DFT results

[PET-OMat-S (machine-learned potential)] InAlPSb (Pmm2), neutral v_Sb defect, 32-atom simulation cell, with respect to the elemental phases: formation enthalpy = 1.82 eV
[GGA-PBEsol] Li2TaNbO6 (R3), neutral Ta vacancy, 40-atom cell, from the pure elements: formation enthalpy = 18.04 eV
[GGA-PBE] Si2CGe (Pm), neutral v_Ge defect (site 2 of 2), 32-atom simulation cell, with respect to the elemental phases (remark: doubtful: it includes the strain energy of another functional's geometry): formation enthalpy = 2.35 eV
[MACE-MPA-0 (machine-learned potential)] Mg5ZnO6 (C2/m), neutral v_O defect (next to 6 Mg), 24-atom simulation cell, with respect to the elemental phases: formation enthalpy = 7.45 eV
[PBE+D3(BJ)] Ga4TeSe3 (P3m1), neutral Ga_Se defect (site 2 of 3), 32-atom simulation cell, with respect to the elemental phases: formation enthalpy = 2.67 eV
[PBE+D3(BJ)] MgGeO3 (C2/m), neutral Ge-on-Mg antisite, 30-atom cell, from the pure elements (remark: doubtful: it includes the strain energy of another functional's geometry): formation enthalpy = 4.71 eV
[GGA-PBEsol] Zn2SSe (P3m1), neutral Se_S defect (site 2 of 3), 48-atom simulation cell, with respect to the elemental phases: formation enthalpy = 0.31 eV
[SevenNet-l3i5 (machine-learned potential)] Al2Cu (P-3m1), neutral Cu_i defect, +2% biaxial strain in the (0001) plane (cubic {111}), 27-atom supercell, Al-rich conditions: formation enthalpy = 1.45 eV
[GGA-PBEsol] NiS (P4_2/mmc), neutral H_i defect, S-rich environment, 32 atoms per supercell: formation enthalpy = -0.25 eV
[GGA-PBEsol] CuInAlO4 (R3m), neutral v_O defect (next to 1 Cu and 3 In), 28-atom simulation cell, with respect to the elemental phases: formation enthalpy = 3.44 eV
[MACE-MPA-0 (machine-learned potential)] BaCd2P2 (P-3m1), neutral v_P defect, 30-atom simulation cell, with respect to the elemental phases: formation enthalpy = 1.82 eV
[GGA-PBE] SnSi3CGe3 (R3m), neutral v_Ge defect (site 3 of 3), 32-atom simulation cell, with respect to the elemental phases: formation enthalpy = 2.71 eV
[GGA-PBEsol] SnSi4C5 (R3m), neutral H_i defect, 40-atom simulation cell, with respect to the elemental phases: formation enthalpy = 1.74 eV
[MACE-MPA-0 (machine-learned potential)] L10 CoPt (P4/mmm), neutral Pt-on-Co antisite, 32-atom cell, Co-rich: formation enthalpy = 0.38 eV
[r²SCAN] Ga3P2As (P3m1), neutral As-on-P antisite (site 2 of 2), 24-atom cell, from the pure elements: formation enthalpy = 0.15 eV
[GGA-PBEsol] Hg3Zn2SeTe4 (Cm), neutral Te vacancy (site 4 of 4), 30-atom cell, from the pure elements: formation enthalpy = 1.64 eV
[PBE+D3(BJ)] W2SSe3 (P3m1), neutral O_i defect, 24-atom simulation cell, with respect to the elemental phases: formation enthalpy = 0.12 eV
[GGA-PBEsol] 4H-ZnS, neutral v_Zn defect (site 2 of 2), S-rich environment, 32 atoms per supercell: formation enthalpy = 2.39 eV
[MACE-MPA-0 (machine-learned potential)] ScAl2N3 (Immm), neutral v_Al defect, 30-atom simulation cell, with respect to the elemental phases: formation enthalpy = 5.30 eV
[r2SCAN+D3(BJ)] demicheleite-(I) (BiSI) (Pnma), neutral Bi-on-S antisite, 24-atom cell, from the pure elements: formation enthalpy = 2.11 eV
[rev-vdW-DF2] SnGeSeTe (R3m), neutral Te_Se defect, 28-atom simulation cell, with respect to the elemental phases (remark: doubtful: it includes the strain energy of another functional's geometry): formation enthalpy = 0.45 eV
[GGA-PBEsol] MgZnGa4O8 (F-43m), neutral Zn_Ga defect, 28-atom simulation cell, with respect to the elemental phases: formation enthalpy = 3.01 eV
[PBE+D3(BJ)] In5GaTe2Se4 (P3m1), neutral Ga_Te defect (site 2 of 2), 36-atom simulation cell, with respect to the elemental phases: formation enthalpy = 1.83 eV
[LDA] rock-salt ZrN, neutral C_i defect, N-rich environment, 32 atoms per supercell (remark: doubtful: it includes the strain energy of another functional's geometry): formation enthalpy = 3.82 eV